compound; system; method; remark; result
α-cristobalite SiO2(101) surface with a single-silanol density of 4.9 nm⁻²; "reaction O-H* + Ni(iPr-amd)2 → O-Ni(iPr-amd)* + HiPr-amd (first ligand exchange; iPr-amd = N,N'-diisopropylacetamidinato), 1.63 nm² supercell"; ωB97M-V//r2SCAN+rVV10; "r2SCAN+rVV10 missed its lab check on barriers; a spin crossing wasn't calculated; the path was followed in a higher electronic state; the saddle covers only part of the step"; "activation energy with respect to the adsorbed reactant 0.50 eV; apparent activation energy (TS relative to the separated reactants) -0.92 eV; activation energy of the reverse reaction starting from the adsorbed products 0.98 eV; energetic span δE, max(Ej − Ei) with state j after state i, desorption included 1.50 eV"
hydroxylated α-Al2O3(0001) slab carrying 15.3 bridging OH groups per square nanometre; reaction O-H* + Si(NMe2)4 → O-Si(NMe2)3* + HNMe2 (first ligand exchange), cell area 1.37 nm²; RPBE//r2SCAN+rVV10; r2SCAN+rVV10 missed its lab check on barriers; "ΔE‡ relative to the adsorbed reactants 3.71 eV; ΔE‡ relative to separated reactants 4.35 eV; Ea,rev (from adsorbed products) 3.00 eV; overall barrier height including desorption, max(Ej − Ei) over all states i and later states j 4.35 eV"
clean silicon (111)-2×2 surface with adatoms; "reaction SiCl4(g) → SiCl3* + Cl* (dissociative adsorption; SiCl3 goes to the Si rest atom and Cl to the Si adatom) at an adatom and the nearest rest atom (bare Si and bare Si), cell area 1.54 nm²"; r2SCAN+rVV10; "this method missed its lab check on barriers; the saddle may be that of another motion"; "ΔE‡ relative to the adsorbed reactants 0.35 eV; ΔE‡ relative to separated reactants -0.15 eV; ΔE‡_rev 2.22 eV; overall reaction barrier, taken as the largest uphill energy difference from any earlier to any later state 0.35 eV"
TiN(111), with a full layer of NH in the places of the next N; etch step *NH + HF(g) → F (on 1 Ti) + *NH-H (HF splitting its H-F bond), 0.93 nm² supercell; r2SCAN+rVV10; "not checked against measurements; a lower path may exist; a surface atom is also pulled from its site"; "reaction barrier with respect to the adsorbed reactant 0.79 eV; energy of the transition state relative to the isolated reactants 0.29 eV; backward reaction barrier 0.73 eV"